Computed values

1. A-La2O3, Zn atom occupying a La lattice site (Zn_La), charge +1, spin 1, about Cs symmetry, nucleus: La with 7 O at 2.34 to 2.77 Å, 2.76 Å from the atom with the most spin: HSE06 (remark: a lower, rearranged state exists; the isotropic part lacks core polarization) ¹³⁹La A-tensor principal component (smallest in magnitude) -9.21 MHz, lanthanum-139 principal hyperfine constant A_2 (second largest in magnitude) -11.4 MHz, eigenvalue of the ¹³⁹La hyperfine interaction tensor with the largest absolute value -12.1 MHz